PET-OMAD-S (machine-learned potential) run on HfSnO₄ (Cmmm), under uniaxial strain of -2.4% in the [100] direction finished: lowest optical phonon at the zone centre (negative if imaginary) = 67.31 cm⁻¹
SevenNet-0 (machine-learned potential) run on HfZr₂TiSi₈ (Cm) finished: lowest optical phonon at the zone centre (negative if imaginary) = 92.81 cm⁻¹
PET-MAD-S 1.6 (machine-learned potential) run on AlSn (P6₃/mmc) finished: lowest optical phonon at the zone centre (negative if imaginary) = 89.97 cm⁻¹
GFN1-xTB (tight binding) run on wurtzite gallium phosphide, under uniaxial strain of +0.5% in the [112̄0] direction finished: lowest optical phonon at the zone centre (negative if imaginary) = 71.78 cm⁻¹
SevenNet-l3i5 (machine-learned potential) run on MnCo₄Ni₃ (P4̄m2) finished: lowest optical phonon at the zone centre (negative if imaginary) = 129.3 cm⁻¹
MACE-MPA-0 (machine-learned potential) run on Cd₂Bi₂O₇ (Fd3̄m) finished: lowest optical phonon at the zone centre (negative if imaginary) = 56.20 cm⁻¹
DFT-PBE run on W₃AlC₂ (P6₃/mmc) finished: lowest optical phonon at the zone centre (negative if imaginary) = 29.14 cm⁻¹
EAM (force field) run on CoPt₂Ni (Cmmm) finished: lowest optical phonon at the zone centre (negative if imaginary) = 45.34 cm⁻¹
PET-OMat-S (machine-learned potential) run on Co₆PdNi (Pm) finished: lowest optical phonon at the zone centre (negative if imaginary) = 80.11 cm⁻¹
DFT-PBEsol run on SnS (Pnma), +2% uniaxial strain along [001] finished: lowest optical phonon at the zone centre (negative if imaginary) = 39.75 cm⁻¹
PET-OMat-S (machine-learned potential) run on cuprite (copper(I) oxide) finished: lowest optical phonon at the zone centre (negative if imaginary) = 42.63 cm⁻¹
DFT-PBEsol run on Mg₇La (P4/mmm), +2% isotropic strain within the (001) plane finished: lowest optical phonon at the zone centre (negative if imaginary) = 51.94 cm⁻¹
DFT (LDA) run on Ga₂AlAs₃ (P3m1), in the Ga₂AlP₃ lattice finished: lowest optical phonon at the zone centre (negative if imaginary) = 46.61 cm⁻¹, mean electronic relative permittivity = 10.87
TPSS run on lead(II) iodide, two-dimensional (2D) nanosheet, biaxially strained in plane by +1% finished: lowest optical phonon at the zone centre (negative if imaginary) = 56.05 cm⁻¹
SevenNet-l3i5 (machine-learned potential) run on HfGe₂SiO₈ (P2) finished: lowest optical phonon at the zone centre (negative if imaginary) = 113.4 cm⁻¹
DFT-PBEsol run on CsGeBr2I (Amm2) finished: lowest optical phonon at the zone centre (negative if imaginary) = 19.85 cm⁻¹
SevenNet-l3i5 (machine-learned potential) run on NbCrC (P3m1) finished: lowest optical phonon at the zone centre (negative if imaginary) = 155.8 cm⁻¹
MACE-MPA-0 (machine-learned potential) run on Sr₂ZrHfO₆ (I4/m) finished: lowest optical phonon at the zone centre (negative if imaginary) = -84.95 cm⁻¹
SevenNet-l3i5 (machine-learned potential) run on titanium orthosilicate (Cmmm) finished: lowest optical phonon at the zone centre (negative if imaginary) = 143.3 cm⁻¹
PET-OMat-S (machine-learned potential) run on CoCu₂Ni (P3m1) finished: lowest optical phonon at the zone centre (negative if imaginary) = 82.31 cm⁻¹
DFT-PBEsol run on cubic perovskite thallium cadmium chloride finished: lowest optical phonon at the zone centre (negative if imaginary) = -44.11 cm⁻¹
PET-OMat-S (machine-learned potential) run on YGa₂AlN₄ (P4̄2m) finished: lowest optical phonon at the zone centre (negative if imaginary) = 163.7 cm⁻¹
DFT-PBEsol run on ScInN2 (R-3m) finished: lowest optical phonon at the zone centre (negative if imaginary) = 133.2 cm⁻¹, mean electronic relative permittivity = 9.093, long-wavelength refractive index (mean over directions) = 3.015, birefringence (extraordinary less ordinary index) = -0.088
SevenNet-0 (machine-learned potential) run on Al3Mn (Pm-3m) finished: lowest optical phonon at the zone centre (negative if imaginary) = 139.1 cm⁻¹